Calculated properties

Task: estimate the LDA result for intermetallic Mg₂Pb₃ in R3̄m (+1.2% shear strain between [0001] and [11-20]).
Answer: calculated E_g 0.00 eV